Calculated properties

Crystal  Space group  Theory  Result
PtAu2Zn8  C2/m  r²SCAN  Pt 5d contribution to N(EF) in states per eV per Pt atom 0.17; Au 5d contribution to N(EF) in states per eV per Au atom 0.064; Zn 3d contribution to N(EF) in states per eV per Zn atom 0.006
Zr8C3N2  C2/m  r²SCAN  Zr 4d contribution to N(EF) in states per eV per Zr atom 0.51; C 2p contribution to N(EF) in states per eV per C atom 0.052; N 2p contribution to N(EF) in states per eV per N atom 0.046
Gd6FeBi2  P-62m  r²SCAN+rVV10  Gd 5d contribution to N(EF) in states per eV per Gd atom 0.59; Gd 4f contribution to N(EF) in states per eV per Gd atom 0.014; Fe 3d contribution to N(EF) in states per eV per Fe atom 1.16; Bi 6s contribution to N(EF) in states per eV per Bi atom 0.007; Bi 6p contribution to N(EF) in states per eV per Bi atom 0.12
CaAu3  P63/mmc  r²SCAN  Ca 3d contribution to N(EF) in states per eV per Ca atom 0.31; Au 5d contribution to N(EF) in states per eV per Au atom 0.080
Li3Ce2PaS6  C2/m  r²SCAN  Ce 5d contribution to N(EF) in states per eV per Ce atom 0.70; Ce 4f contribution to N(EF) in states per eV per Ce atom 0.79; Pa 6d contribution to N(EF) in states per eV per Pa atom 0.52; Pa 5f contribution to N(EF) in states per eV per Pa atom 2.12; S 3p contribution to N(EF) in states per eV per S atom 0.050
Hf2Ni3P3  Pnma  r²SCAN  Hf 5d contribution to N(EF) in states per eV per Hf atom 0.44; Ni 3d contribution to N(EF) in states per eV per Ni atom 0.56; P 3p contribution to N(EF) in states per eV per P atom 0.23
CaLaFe2Ge4  P1  r²SCAN  Ca 3d contribution to N(EF) in states per eV per Ca atom 0.24; La 5d contribution to N(EF) in states per eV per La atom 0.41; La 4f contribution to N(EF) in states per eV per La atom 0.084; Fe 3d contribution to N(EF) in states per eV per Fe atom 0.83; Ge 4s contribution to N(EF) in states per eV per Ge atom 0.030; Ge 4p contribution to N(EF) in states per eV per Ge atom 0.21
Tb6Co2Ga  Immm  r²SCAN  Tb 5d contribution to N(EF) in states per eV per Tb atom 0.55; Co 3d contribution to N(EF) in states per eV per Co atom 0.42; Ga 4s contribution to N(EF) in states per eV per Ga atom 0.031; Ga 4p contribution to N(EF) in states per eV per Ga atom 0.30